First-principles data

Mg3HgS4 (Cmmm), +1.8% shear strain between [100] and [010]
functional: HISS
calculated min. direct gap: 1.588 eV
strain energy per atom: 0.912 meV atom⁻¹
τ: 0.881 GPa

MgHgTe2 (magnesium mercury telluride) (#31), under 1 GPa
functional: HISS
calculated min. direct gap: 1.757 eV